Calculated properties

ordered AlAs0.4Sb0.6 (11-20) surface (space group R3m), 8.4 Å film by r2SCAN => E_vac − E_CBM 4.10 eV